GLLB-SC gives Zn₃Cd₃Se₅Te (#156) (+0.8% biaxial strain in the (0001) plane) an electron band mass of 0.10 m_0.
HSE06+D3(BJ) predicts that C6H4Br2O2S (Pc) (+1% biaxial strain in the (001) plane) has an electron band mass of 0.95 m_0.
GGA-PBEsol gives La₂SrSe₂F₄ (#139) an electron band mass of 0.50 m_0.
GGA-PBEsol predicts that FeCaLiO₃ (#5) (remark: doubtful: it relaxed to a cell whose proportions differ from the given one's by over 8%) has an electron band mass of 4.43 m_0.
r2SCAN+rVV10 gives C₂₀H₈I₂Mn₂O₈S₂ (#2) an electron band mass of 2.68 m_0.
PBEsol+D3(BJ) gives K3SeF (Pm-3m) (on the lattice of K3TeF) an electron band mass of 0.29 m_0.
GGA-PBEsol gives WNbNaO₆ (#113) (remark: doubtful) an electron band mass of 0.85 m_0.
r2SCAN+rVV10 predicts that ZnMg₃CsPAs₂ (#25) (-0.5% biaxial strain in the (010) plane) has an electron band mass of 0.31 m_0.
MS-B86bl gives InSc₃O₆ (#146) an electron band mass of 0.58 m_0.
GGA-PBEsol predicts that Be3HgZn3S7 (R3m) has an electron band mass of 0.29 m_0.
r²SCAN predicts that Zn₂Ge₂AsP₂Sb (#1) (remark: doubtful) has an electron band mass of 0.08 m_0.
HSE06+D3 predicts that SeO₃ (selenium trioxide) (#63) (at 4 GPa) has an electron band mass of 0.57 m_0.